DFT results

tetragonal Ni$_{2}$ZrSiGe in P4/mmm, tetragonal (periodic 2/2 multilayer) was studied in DFT (r2SCAN), where its average volume per atom equals 14.1 Å³/atom.

Within PET-OMat-S (machine-learned potential), BaCoRhAsP in C222 (2 + 2 superlattice) is found to have an average volume per atom of 20.1 Å³/atom.